r²SCAN run on amorphous InGaZnO4 (cooled at 270 K/ps), O atom (bonded to 1 In and 3 Zn; 3.91 Å from the defect) at an O vacancy holding one H (charge +1; as H on metal; the missing O was bonded to 2 In and 2 Zn; nearest metals Zn at 2.0 Å, Zn at 2.0 Å, In at 2.1 Å, Zn at 3.2 Å and Ga at 3.3 Å) (remark: such values missed their lab check; a learned potential made the glass; includes a lasting rearrangement of the glass) finished: nuclear quadrupole coupling constant C_Q of ¹⁷O = 3.13 MHz, η (EFG) = 0.82